* gaseous V(NtBu)Cl3⁺, doublet, cation of: (tert-butylimido)trichlorovanadium: ωB97X-D3(BJ) (remark: the ion is at best metastable) widest Cl–V–N angle 107 degrees